Task: estimate the optB88-vdW//r2SCAN+rVV10 result for the reaction [C2H3O2]* + Ru(EtCp)(dmpd) → dmpd* + [C2H3O2]Ru(EtCp)* (Ru(EtCp)(dmpd) = (2,4-dimethylpentadienyl)(ethylcyclopentadienyl)ruthenium) at a full inhibitor layer of acetic acid (bound by AcOH → C2H3O2* + ½ H2; 7.6 per nm²) on clean (0001) surface of ruthenium (A = 1.57 nm² per cell) (remark: not checked against measurements; a surface atom is drawn up, over an unknown barrier; from a constrained structure, not a true saddle; its electronic state is in doubt).
Answer: transition-state energy relative to the separated reactants 7.46 eV and activation energy Ea referenced to the adsorbed state 8.10 eV

Q: What does HSE06-D3(BJ)//r2SCAN+rVV10 give for the reaction Ru(EtCp)2 → C14H17Ru* + H* (by C-H scission, and then H2O leaves to the gas; Ru(EtCp)2 = bis(ethylcyclopentadienyl)ruthenium) at a full inhibitor layer of aniline (bound by aniline + OH* → C6H6N* + H2O; 4.2 per nm²), less one molecule per cell, on Cu2O(100) with a bridging OH density of 5.6 nm⁻², as a model of the native oxide on Cu (A = 1.43 nm² per cell) (remark: not checked against measurements; an unconfirmed saddle)?
A: The transition-state energy relative to the separated reactants is 0.58 eV, the activation energy Ea referenced to the adsorbed state is 1.43 eV and the ΔETS, inhibited minus uninhibited surface, each at its best site is 0.13 eV.

Task: estimate the optB88-vdW//r2SCAN+rVV10 result for the reaction MoF6 → MoF5* + F* at a full inhibitor layer of butanethiol (bound by BuSH → C4H9* + S* + ½ H2; 2.7 per nm²) on bare W(110) (1.48 nm² cell) (remark: not checked against measurements; a higher saddle may lie on the way; an unconfirmed saddle; its electronic state is in doubt; the inhibitors move aside, over an unknown barrier).
Answer: transition-state energy relative to the separated reactants -1.90 eV, activation energy Ea referenced to the adsorbed state 0.17 eV and ΔETS, inhibited minus uninhibited surface, each at its best site 0.81 eV

Task: estimate the r2SCAN+rVV10 result for the reaction Si-O + HBr → Si-Br + H-O of one molecule with one Si-O bond in amorphous Si2N2O network (scissile bond of 1.62 Å chosen to give a low-energy transition structure, attacked Si center bearing 2 O and 2 N, departing O 2-fold coordinated by Si with a bond angle of 120°) (remark: barely checked against measurements; a learned potential made the glass; probably about 0.2 eV too low, to judge by coupled cluster on molecules; the attacked bond doesn't fully break; a higher saddle may lie on the way).
Answer: ΔE‡ (relative to the separated gas molecule and glass) 0.83 eV and Ea (from the molecule's lowest state next to the bond) 0.40 eV

Task: estimate the optB88-vdW//r2SCAN+rVV10 result for the reaction O-[C3H9Si]* + WCl5 → O-WCl4* + [C3H9Si]Cl at a full inhibitor layer of (dimethylamino)trimethylsilane (bound by SiMe3(NMe2) + H* → SiC3H9* + C2H7N; 2.7 per nm²) on amorphous Al2O3 with 7.2 OH per nm² (1.11 nm² cell) (remark: not checked against measurements; one patch of a glass that a learned potential made; the slab has a lower form).
Answer: transition-state energy relative to the separated reactants 0.46 eV, activation energy Ea referenced to the adsorbed state 1.34 eV, reaction energy from the separated reactants to the adsorbed products -1.09 eV and reaction energy from the separated reactants to the separated products -0.60 eV

Q: What does rev-vdW-DF2//r2SCAN+rVV10 give for the reaction Si(nPr)(OMe)3 → Si(nPr)(OMe)2* + OMe* (Si(nPr)(OMe)3 = trimethoxy(propyl)silane) on bare C54-phase TiSi2(001) (A = 1.57 nm² per cell) (remark: r2SCAN+rVV10 missed its lab check on barriers; the slab has a lower form)?
A: The transition-state energy relative to the separated reactants is -2.02 eV.

Q: What does rev-vdW-DF2 on r2SCAN+rVV10 geometries give for the reaction Si-C + HF → Si-F + H-C of one molecule with one Si-C bond in Si46N32C26H28 model of a-SiCN:H at 21 at% H (site selected for a low-lying product state, Si–C distance 1.91 Å, first shell of 2 N and 2 C for the attacked Si, 1 H and 3 Si for the leaving C, Si–C–neighbor angles 84°, 114°, 122°) (remark: barely checked against measurements; the glass is a bond-switching model; this glass's gap and easiest reactions may be those of defects; probably about 0.2 eV too low, to judge by coupled cluster on molecules)?
A: The ΔE‡ (relative to the separated gas molecule and glass) is 0.75 eV and the Ea (from the molecule's lowest state next to the bond) is 1.37 eV.

Task: estimate the rev-vdW-DF2//r2SCAN+rVV10 result for the reaction MoOF4 → MoOF3* + F* at a full inhibitor layer of (dimethylamino)trimethylsilane (bound by SiMe3(NMe2) → SiC5H14N* + ½ H2; 2.0 per nm²) on clean (110) surface of molybdenum (A = 1.54 nm² per cell) (remark: not checked against measurements; the inhibitors move aside, over an unknown barrier).
Answer: transition-state energy relative to the separated reactants -2.92 eV, activation energy Ea referenced to the adsorbed state 0.04 eV and reaction energy from the separated reactants to the adsorbed products -3.03 eV

Q: What does rev-vdW-DF2//r2SCAN+rVV10 give for the reaction Mo(C6H6)2 → C12H11Mo* + H* (by C-H scission, on the surface's metal atoms) at a full inhibitor layer of butanethiol (bound by BuSH → C4H9S* + ½ H2; 5.6 per nm²) on clean TiN(100) surface (A = 1.78 nm² per cell) (remark: not checked against measurements; a structure isn't fully relaxed; from a constrained structure, not a true saddle; the inhibitors move aside, over an unknown barrier; the reference layer relaxed to a lower form)?
A: The transition-state energy relative to the separated reactants is 6.87 eV and the ΔETS, inhibited minus uninhibited surface, each at its best site is 6.39 eV.

Task: estimate the rev-vdW-DF2//r2SCAN+rVV10 result for the reaction [C4H6O2]H* + RuO4 → [C4H6O2]ORuO2(OH)* at a full inhibitor layer of butanoic acid (bound by nPrCOOH + OH* → C4H7O2* + H2O; 0.7 per nm²) on methylated a-SiO2 representing SiOCH, with surface densities of 2.8 nm⁻² for Si-CH3 and 1.4 nm⁻² for OH (A = 1.45 nm² per cell) (remark: not checked against measurements; one patch of a glass that a learned potential made; the slab may have a lower form).
Answer: transition-state energy relative to the separated reactants 0.66 eV, activation energy Ea referenced to the adsorbed state 0.93 eV and reaction energy from the separated reactants to the adsorbed products -0.74 eV

Task: estimate the r2SCAN+rVV10 result for the reaction WF6 → WF5* + F* at a full inhibitor layer of acetic acid (bound by AcOH + NH2* → C2H3O2* + NH3; 4.3 per nm²), less one molecule per cell, on a-Si3N4 with an areal density of 4.3 per nm² for NH2 and 4.3 per nm² for NH (A = 1.16 nm² per cell) (remark: not checked against measurements; its edge-sharing tetrahedra may be unusually reactive; one patch of a glass that a learned potential made; the slab has a lower form).
Answer: transition-state energy relative to the separated reactants -0.23 eV, activation energy Ea referenced to the adsorbed state 0.61 eV, ΔETS, inhibited minus uninhibited surface, each at its best site 0.31 eV and reaction energy from the separated reactants to the adsorbed products -1.15 eV

Q: What does rev-vdW-DF2//r2SCAN+rVV10 give for the reaction RuO4 → RuO3* + O* at a full inhibitor layer of HCOOH (bound by HCOOH → CHO2* + ½ H2; 6.7 per nm²), less one molecule per cell, on bare Cu(111) (1.48 nm² cell) (remark: not checked against measurements; from a constrained structure, not a true saddle; its electronic state is in doubt; the inhibitors move aside, over an unknown barrier)?
A: The transition-state energy relative to the separated reactants is -0.79 eV, the activation energy Ea referenced to the adsorbed state is 0.95 eV and the ΔETS, inhibited minus uninhibited surface, each at its best site is 1.00 eV.

Task: estimate the rev-vdW-DF2 on r2SCAN+rVV10 geometries result for the reaction Si-C + H2O → Si-OH + H-C of one molecule with one Si-C bond in Si42C10O64 model of amorphous silicon oxycarbide containing 9 at.% carbon and no hydrogen (scission of one typical 1.89 Å bond, first shell of attacked Si: 3 O + 1 C, of departing C: 4 Si, Si–C–Si angles involving this bond 107°, 114° and 117°) (remark: barely checked against measurements; the glass is a bond-switching model; probably about 0.2 eV too low, to judge by coupled cluster on molecules).
Answer: ΔE‡ (relative to the separated gas molecule and glass) 2.45 eV and Ea (from the molecule's lowest state next to the bond) 2.48 eV

Q: What does r2SCAN+rVV10 give for the reaction O-H* + Hf(MeCp)2Me2 → O-Hf(MeCp)2Me* + CH4 (Hf(MeCp)2Me2 = dimethylbis(methylcyclopentadienyl)hafnium) at a full inhibitor layer of bis(dimethylamino)dimethylsilane (bound by SiMe2(NMe2)2 + H* → SiC4H12N* + C2H7N; 1.7 per nm²) on amorphous HfO2 surface with an OH density of 6.7 nm⁻² (A = 1.19 nm² per cell) (remark: not checked against measurements; one patch of a glass that a learned potential made)?
A: The transition-state energy relative to the separated reactants is 1.02 eV, the ΔETS, inhibited minus uninhibited surface, each at its best site is 1.53 eV, the reaction energy from the separated reactants to the adsorbed products is -1.59 eV and the reaction energy from the separated reactants to the separated products is -1.29 eV.

Q: What does PBE0-D3(BJ) on r2SCAN+rVV10 geometries give for the reaction Si-N + HBr → Si-Br + H-N of one molecule with one Si-N bond in Si36N22C28H54 model of a-SiCN:H at 39 at% H (a single 1.77 Å bond taken as typical, Si under attack has 1 Si–N and 3 Si–C bonds, leaving N bridges 3 Si with angles of 113° and 119° to the attacked bond) (remark: barely checked against measurements; the glass is a bond-switching model; probably about 0.2 eV too low, to judge by coupled cluster on molecules; the highest of 2 saddles)?
A: The ΔE‡ (relative to the separated gas molecule and glass) is 0.98 eV.

Task: estimate the optB88-vdW//r2SCAN+rVV10 result for the reaction MoO2Cl2 → MoOCl2* + O* at a full inhibitor layer of (dimethylamino)trimethylsilane (bound by SiMe3(NMe2) → SiC5H14N* + ½ H2; 2.0 per nm²), less one molecule per cell, on bare Co(0001) (1.47 nm² cell) (remark: not checked against measurements).
Answer: transition-state energy relative to the separated reactants -2.06 eV, activation energy Ea referenced to the adsorbed state 0.51 eV, ΔETS, inhibited minus uninhibited surface, each at its best site -0.55 eV and reaction energy from the separated reactants to the adsorbed products -2.09 eV